Simulation summary

[PW6B95-D3(BJ)//ωB97X-D3(BJ)] the gas-phase oxidative addition Rh(C2H4)2(acac) + H2O → RhH(C2H4)2(acac)(OH), acac: acetylacetonate (remark: the same calculation in ωB97M-V missed its lab check on transition metals' reaction enthalpies): ΔH of reaction at 298 K = 111.0 kJ mol⁻¹
[CCSD(T)//ωB97X-D3(BJ)] gas-phase conversion of In(CH₃)₃ to In(SiCl₃)(CH₃)₂ via silylation by SiHCl₃ with release of CH₄ (remark: not checked against measurements): ΔH of reaction at 298 K = -54.9 kJ mol⁻¹
[PBE0-D3(BJ)] gas-phase reaction Zr(N(CH3)2)4 → Zr(N(CH3)2)3 + N(CH3)2 (remark: not checked against measurements): molar reaction enthalpy at 298 K = 350.6 kJ mol⁻¹, ΔS_reaction (T = 298 K, P = 1 bar) = 169 J/(mol K)
[PBE0-D3(BJ)] gas-phase reaction Ta(OMe)5 → TaH(OMe)4 + HCHO (remark: not checked against measurements): enthalpy change of the reaction at 298 K = 219.2 kJ mol⁻¹, entropy of reaction, ΔS_rxn (T = 298 K, P = 1 bar) = 155 J/(mol K)
[CCSD(T)//ωB97X-D3(BJ)] the gas-phase abstraction Zn(C2H5)2 + Cl → Zn(C2H4)(C2H5) + HCl: ΔH of reaction at 298 K = -37.9 kJ mol⁻¹
[CCSD(T)//PBE0-D3(BJ)] the gas-phase reaction Ni(acac)2 → Ni(acac) + acac, acac: acetylacetonate (remark: not checked against measurements; a ground state's spin is unsure): molar reaction enthalpy at 298 K = 380.6 kJ mol⁻¹
[ωB97M-V//PBE0-D3(BJ)] gas-phase reaction IrI3 → IrI2 + I (remark: not checked against measurements; a ground state's spin is unsure; spin-orbit coupling is treated only roughly): molar reaction enthalpy at 298 K = 133.3 kJ mol⁻¹
[PBE0-D3(BJ)//ωB97X-D3(BJ)] gas-phase conversion of TaCl₅ to Ta(SiCl₃)Cl₄ via silylation by Si₂Cl₆ with release of SiCl₄ (remark: not checked against measurements): ΔH of reaction at 298 K = 33.3 kJ mol⁻¹